First-principles data

* CaAl₂SiSn in No. 156: GGA-PBEsol K0 55 GPa
* ordered GaP₀.₂As₀.₈ in No. 119: GGA-PBEsol C13 51.28 GPa, C33 113.9 GPa, C44 56.92 GPa, νH 0.242, theoretical Vickers hardness (Hv, empirical model) 6.802 GPa, aggregate compressional wave velocity VP 5.093 km s⁻¹
* SrCaBi4O8 in Cm, +2.4% biaxial strain in the (100) plane, other dimensions held: rVV10 minimum optical phonon frequency ω_min at the Γ point (imaginary modes negative) 29.47 1/cm
* V₄CrMn in No. 123: GGA-PBEsol minimum optical phonon frequency ω_min at the Γ point (imaginary modes negative) 90.90 1/cm
* ScCuGa₂ in No. 166: GGA-PBEsol room-temperature resistivity 22 micro-ohm cm
* LaSc₂Zn in No. 123: GGA-PBEsol N(E) within ~0.2 eV of EF 1.269 states/eV per atom, Hill shear modulus 30.38 GPa, VRH Young's modulus 75.40 GPa, C11 93.25 GPa, C12 30.64 GPa, C13 38.54 GPa
* ordered GaP₀.₇₅As₀.₂₅ in No. 25: r²SCAN (remark: without LO-TO splitting) maximum zone-center phonon frequency (no LO-TO splitting) 380 1/cm
* Cu₂Au in No. 71, on the lattice of Pd2Au: r²SCAN nearest-neighbor distance averaged over all atoms 2.762 Å, avg. NN distance at the Cu site (12 neighbors) 2.810 Å
* CdSnZn₂Te₄ in No. 82: GGA-PBEsol minimum optical phonon frequency ω_min at the Γ point (imaginary modes negative) 25.06 1/cm, direction-averaged optical dielectric constant 10.74, n_avg (long-wavelength limit, mean over directions) 3.277
* Li₃CeBi₂ in No. 164, +1.5% biaxial strain in the (10-10) plane: DFT-LDA net spin moment 0.2 μB per atom
* ZnSe: HSE computed energy gap 2.4 eV; vs measured: band gap 2.6 eV (300 K)
* CaIrSn in P4/nmm: GGA-PBEsol N(E) within ~0.2 eV of EF 0.487 states/eV per atom